Calculated properties

With DFT-HSE06, we obtain for tetragonal Li2 Mg1 Se4 Si1 (#121) a formation energy of -1.10 eV per atom.